Calculated properties

With transition-state theory on PBEsol, we obtain for a single Zn adatom at a B step (with a triangular microfacet) of Ti(0001) (remark: the same calculation in r2SCAN+rVV10 missed its lab check on barriers; only a scale, as the barrier is under 3 kT) a rate per path of hopping on the terrace (250 °C) of 1.6e+11 s⁻¹ and a rate per path of hopping on the terrace (400 °C) of 2.9e+11 s⁻¹. With transition-state theory on PBEsol with r2SCAN+rVV10's prefactor, we obtain for a single Cr adatom at a B step (with a triangular microfacet) of Ir(111) (remark: the same calculation in r2SCAN+rVV10 missed its lab check on barriers) a rate per path of hopping on the terrace (25 °C) of 2.3e+08 s⁻¹, a rate per path of hopping on the terrace (100 °C) of 1.5e+09 s⁻¹, a rate per path of hopping on the terrace (250 °C) of 1.2e+10 s⁻¹ and a rate per path of hopping on the terrace (400 °C) of 4e+10 s⁻¹. Calculations on a single Pd adatom at a densely packed step edge of Rh(100) with transition-state theory on PBEsol (remark: the same calculation in r2SCAN+rVV10 missed its lab check on barriers) yield a rate per path of hopping on the terrace (25 °C) of 0.0084 s⁻¹, a rate per path of hopping on the terrace (100 °C) of 7.1 s⁻¹, a rate per path of hopping on the terrace (250 °C) of 15000 s⁻¹ and a rate per path of hopping on the terrace (400 °C) of 1.1e+06 s⁻¹.